1. Ga₃Au₆Sr₂ (space group R3̄c): r²SCAN unsigned quadrupole coupling constant (QCC) of Ga 18.3 MHz, highest-frequency Ga NQR line 9.79 MHz
2. BeRb₂GeBr₆ (space group R3): HSE calculated minimum direct band gap 3.94 eV, calculated band gap in the presence of spin-orbit coupling 3.69 eV
3. GaCu₄Ca (space group Cmmm): r²SCAN unsigned quadrupole coupling constant (QCC) of Ga 15.4 MHz, highest-frequency Ga NQR line 7.72 MHz
4. SrIrAuGa2 (space group P4/nmm): r²SCAN free-carrier plasma energy without interband screening 4.70 eV, minimum unscreened ħω_p over polarizations 3.82 eV, lowest plasmon frequency 12.33 eV, −ε′/ε″ (633 nm) 0.43, solar absorptivity of the opaque material 33 %, T_vis of a 10 nm film 25 %
5. Fr2TlCl3 (space group R-3c): r2SCAN+rVV10 cell volume per atom 39.1 Å^3/atom
6. K3NpPu2O9 (space group P-3m1): r²SCAN conduction-band density-of-states effective mass 25 m_0, effective density of states in the conduction band at 300 K 3.2e+21 cm^-3, energy offset of the next same-spin conduction band 0.28 eV, valence band DOS mass 24 m_0, Nv at 300 K 2.9e+21 cm^-3, splitting between the top valence band and the next same-spin band 0.02 eV
7. C₂₄H₂₂Mn₃N₂₈ (space group C2): r2SCAN+rVV10 net spin moment 0.06 μ_B/atom
8. SbBrF₈ (space group Pcca): r2SCAN+rVV10 5s orbital population per Sb atom (occupied states) 0.6, occupied Sb 5s band center relative to the valence band maximum -8.04 eV, 5p orbital population per Sb atom (occupied states) 0.8, occupied Sb 5p band center relative to the valence band maximum -4.68 eV, 4p orbital population per Br atom (occupied states) 3.2, occupied Br 4p band center relative to the valence band maximum -3.79 eV
9. InZn₄Sr₅ (space group P4/mmm): r²SCAN cell volume per atom 30.1 Å^3/atom
10. Bi7Nb3O18 (space group P1): HSE calculated energy gap 3.26 eV
11. Mg2Pd3Au4 (space group C2/m): r²SCAN first-neighbor distance r(Mg–Au) 2.75 Å, first-neighbor distance r(Mg–Pd) 2.76 Å
12. RaFe2AmO5 (space group P4/nmm): r2SCAN+U in-plane (ab) electron effective mass 0.84 m_0, effective electron mass in the c direction 0.48 m_0
13. InPd₆Sb (space group P4/mmm): r²SCAN free-carrier plasma energy without interband screening 2.55 eV, minimum unscreened ħω_p over polarizations 2.46 eV, −ε′/ε″ (633 nm) 0.28, solar absorptivity of the opaque material 35 %, T_vis of a 10 nm film 16 %, spectral extent of optical hyperbolicity 0.00 eV
14. PaEuN₂ (space group R3̄m): r²SCAN cell volume per atom 16.1 Å^3/atom
15. IrMgSrO₆ (space group P312): HSE calculated minimum direct band gap 0.83 eV
16. Ni₅MnO₁₀B₂ (space group Pmc2₁): r2SCAN+U slope of ln(magnetic moment) vs. ln(volume) 0.26, incompressibility K 188 GPa